- h-BN (P63/mmc), P on B's site: r2SCAN+rVV10 unpaired electrons (charge +2) 0.0, unpaired electrons (charge +1) 1, unpaired electrons (charge 0) 0.0, local moment on the P atom (charge +1, in its PAW sphere) 0.26 μB
- tetragonal perovskite BaTiO3, Mg(Ti) defect: DFT (r2SCAN) (remark: the perfect host is probably unstable at 0 K) unpaired electrons (charge 0) 0.0, unpaired electrons (charge -1) 1, unpaired electrons (charge -2) 0.0
- alpha-Si3N4 (P31c), Li on Si's site, on the 6c site with 4 N neighbours at a mean 1.74 Å: DFT (r2SCAN) unpaired electrons (charge +3) 0.0, unpaired electrons (charge +2) 1, unpaired electrons (charge +1) 0.0, unpaired electrons (charge 0) 1, unpaired electrons (charge -1) 0.0, unpaired electrons (charge -2) 1
- ordered Hf0.5Zr0.5O2 (P2_1), C(i) defect, an ordered alloy: DFT (r2SCAN) (remark: the spin is unsure; a lower state may be missing) unpaired electrons (charge +4) 0.0, unpaired electrons (charge +2) 0.0, unpaired electrons (charge +1) 1, unpaired electrons (charge 0) 0.0, unpaired electrons (charge -1) 1, unpaired electrons (charge -2) 0.0
- wurtzite CdS (P6_3mc), Ge(S) defect: r2SCAN+rVV10 (remark: the spin is unsure) unpaired electrons (charge +4) 0.0, unpaired electrons (charge +2) 0.0, unpaired electrons (charge +1) 3, unpaired electrons (charge 0) 2, unpaired electrons (charge -1) 1, local moment on the Ge atom (charge +1, in its PAW sphere) 0.82 μB
- ZnInGaO4 (R3m), Ir on In's site: DFT (r2SCAN) (remark: the spin is unsure) unpaired electrons (charge +3) 3, unpaired electrons (charge +2) 2, unpaired electrons (charge +1) 1, unpaired electrons (charge 0) 0.0, local moment on the Ir atom (charge +3, in its PAW sphere) 1.50 μB, local moment on the Ir atom (charge +2, in its PAW sphere) 1.22 μB
- ferroelectric LiNbO3 (R3c), Na on Nb's site: DFT (r2SCAN) unpaired electrons (charge +3) 1, unpaired electrons (charge +2) 0.0, unpaired electrons (charge +1) 1, unpaired electrons (charge 0) 0.0, unpaired electrons (charge -4) 0.0
- 2H-WS2 (P63/mmc), Ge on W's site: r2SCAN+rVV10 (remark: the spin is unsure) unpaired electrons (charge -1) 1, unpaired electrons (charge -2) 0.0, local moment on the Ge atom (charge -1, in its PAW sphere) 0.01 μB
- tetragonal PbTiO3 (P4mm), Mo(i) defect: DFT (r2SCAN) (remark: the spin is unsure; a lower state may be missing) unpaired electrons (charge +6) 0.0, unpaired electrons (charge +5) 1, unpaired electrons (charge +4) 2, unpaired electrons (charge +2) 4, local moment on the Mo atom (charge +5, in its PAW sphere) 0.76 μB, local moment on the Mo atom (charge +4, in its PAW sphere) 1.45 μB
- gamma-InSe, C(i) defect: r2SCAN+rVV10 (remark: a lower state may be missing; the spin is unsure) unpaired electrons (charge +1) 1, unpaired electrons (charge 0) 0.0, local moment on the C atom (charge +1, in its PAW sphere) 0.08 μB
- rhombohedral Bi2Te3, C(i) defect: r2SCAN+rVV10 (remark: the spin is unsure; a lower state may be missing) unpaired electrons (charge +4) 0.0, unpaired electrons (charge +3) 1, unpaired electrons (charge +2) 0.0, unpaired electrons (charge -2) 0.0, local moment on the C atom (charge +3, in its PAW sphere) 0.34 μB
- rutile TiO2 (P4_2/mnm), Si(Ti) defect: DFT (r2SCAN) unpaired electrons (charge +2) 0.0, unpaired electrons (charge +1) 1, unpaired electrons (charge 0) 0.0
- rutile GeO2, C(Ge) defect: DFT (r2SCAN) unpaired electrons (charge +4) 0.0, unpaired electrons (charge +3) 1, unpaired electrons (charge +2) 0.0, unpaired electrons (charge +1) 1, unpaired electrons (charge 0) 0.0
- Ta3N5 (Cmcm), Mg on Ta's site, on the 8f site with 6 N neighbours at a mean 2.09 Å: DFT (r2SCAN) unpaired electrons (charge +1) 0.0, unpaired electrons (charge 0) 1, unpaired electrons (charge -1) 0.0, unpaired electrons (charge -3) 0.0
- rhombohedral MoS2, Sb(Mo) defect: r2SCAN+rVV10 unpaired electrons (charge 0) 1, unpaired electrons (charge -1) 0.0, local moment on the Sb atom (charge 0, in its PAW sphere) 0.01 μB
- ordered Ga0.125Al0.875N (Cm), Fe(Al) defect, an ordered alloy, on the 2a site with 4 N neighbours at a mean 1.90 Å: DFT (r2SCAN) unpaired electrons (charge +2) 3, unpaired electrons (charge +1) 4, unpaired electrons (charge 0) 5, unpaired electrons (charge -1) 4, local moment on the Fe atom (charge +2, in its PAW sphere) 2.70 μB, local moment on the Fe atom (charge +1, in its PAW sphere) 3.38 μB
- fluorite CaF2, C(i) defect: DFT (r2SCAN) (remark: the spin is unsure; a lower state may be missing) unpaired electrons (charge +2) 0.0, unpaired electrons (charge +1) 1, unpaired electrons (charge 0) 2, unpaired electrons (charge -1) 1, unpaired electrons (charge -2) 2, unpaired electrons (charge -3) 1
- 2H-MoSe2 (P63/mmc), Ge on Se's site: r2SCAN+rVV10 unpaired electrons (charge 0) 0.0, unpaired electrons (charge -1) 1, unpaired electrons (charge -2) 0.0, local moment on the Ge atom (charge -1, in its PAW sphere) 0.25 μB
- 4H-SiC (P6_3mc), Na(Si) defect, on the 2a site with 4 C neighbours at a mean 1.88 Å: DFT (r2SCAN) (remark: the spin is unsure) unpaired electrons (charge +1) 2, unpaired electrons (charge 0) 3, unpaired electrons (charge -1) 2, unpaired electrons (charge -2) 1, unpaired electrons (charge -3) 0.0, local moment on the Na atom (charge 0, in its PAW sphere) 0.05 μB
- AlN, C(N) defect: DFT (r2SCAN) (remark: the spin is unsure) unpaired electrons (charge +5) 0.0, unpaired electrons (charge +1) 2, unpaired electrons (charge 0) 1, unpaired electrons (charge -1) 0.0, local moment on the C atom (charge +1, in its PAW sphere) 0.64 μB, local moment on the C atom (charge 0, in its PAW sphere) 0.31 μB
- AlAs, Cr(i) defect: DFT (r2SCAN) (remark: a lower state may be missing) unpaired electrons (charge +2) 4, unpaired electrons (charge +1) 5, local moment on the Cr atom (charge +2, in its PAW sphere) 3.29 μB, local moment on the Cr atom (charge +1, in its PAW sphere) 3.53 μB
- diamond cubic Si (Fd-3m), interstitial Cu: DFT (r2SCAN) (remark: the spin is unsure; a lower state may be missing) unpaired electrons (charge +1) 0.0, unpaired electrons (charge 0) 1, local moment on the Cu atom (charge 0, in its PAW sphere) 0.09 μB
- α-AlF3 (R-3c), La(Al) defect: DFT (r2SCAN) (remark: the spin is unsure) unpaired electrons (charge +1) 1, unpaired electrons (charge 0) 0.0
- HfSiO4 (I41/amd), Ge on Hf's site: DFT (r2SCAN) unpaired electrons (charge +1) 1, unpaired electrons (charge 0) 0.0, unpaired electrons (charge -2) 0.0
- InAs, Ba(In) defect: r2SCAN+rVV10 unpaired electrons (charge +1) 0.0, unpaired electrons (charge 0) 1, local moment on the Ba atom (charge 0, in its PAW sphere) 0.03 μB
- zinc-blende Ge0.5Si0.5, H(Ge) defect: DFT (r2SCAN) unpaired electrons (charge +1) 0.0, unpaired electrons (charge 0) 1, unpaired electrons (charge -1) 0.0, unpaired electrons (charge -2) 1, local moment on the H atom (charge 0, in its PAW sphere) 0.00 μB, local moment on the H atom (charge -2, in its PAW sphere) 0.00 μB
- wurtzite CdSe, Ti(i) defect: r2SCAN+rVV10 (remark: the spin is unsure; a lower state may be missing) unpaired electrons (charge +3) 1, unpaired electrons (charge +2) 2, local moment on the Ti atom (charge +3, in its PAW sphere) 0.97 μB, local moment on the Ti atom (charge +2, in its PAW sphere) 1.63 μB
- bixbyite Dy2O3, Ta(i) defect: DFT (r2SCAN) (remark: the spin is unsure; a lower state may be missing) unpaired electrons (charge +5) 0.0, unpaired electrons (charge +4) 1, unpaired electrons (charge +3) 2, unpaired electrons (charge +2) 3, unpaired electrons (charge +1) 2, unpaired electrons (charge 0) 1
- ZnO, Co(i) defect: DFT (r2SCAN) (remark: a lower state may be missing) unpaired electrons (charge +3) 4, unpaired electrons (charge +2) 3, unpaired electrons (charge +1) 2, local moment on the Co atom (charge +3, in its PAW sphere) 2.85 μB, local moment on the Co atom (charge +2, in its PAW sphere) 2.58 μB, local moment on the Co atom (charge +1, in its PAW sphere) 1.92 μB
- monoclinic HfO2 (P21/c), W on Hf's site: DFT (r2SCAN) (remark: the spin is unsure) unpaired electrons (charge +2) 0.0, unpaired electrons (charge +1) 1, unpaired electrons (charge 0) 2, unpaired electrons (charge -1) 1, local moment on the W atom (charge +1, in its PAW sphere) 0.85 μB, local moment on the W atom (charge 0, in its PAW sphere) 1.65 μB
- m-ZrO2, Pt(i) defect: DFT (r2SCAN) (remark: the spin is unsure; a lower state may be missing) unpaired electrons (charge +3) 1, unpaired electrons (charge +2) 0.0, unpaired electrons (charge 0) 0.0, local moment on the Pt atom (charge +3, in its PAW sphere) 0.45 μB
- 2H-WSe2 (P6_3/mmc), Mn(i) defect: r2SCAN+rVV10 (remark: a lower state may be missing) unpaired electrons (charge +2) 5, unpaired electrons (charge +1) 4, unpaired electrons (charge 0) 3, unpaired electrons (charge -1) 2, local moment on the Mn atom (charge +2, in its PAW sphere) 4.32 μB, local moment on the Mn atom (charge +1, in its PAW sphere) 4.00 μB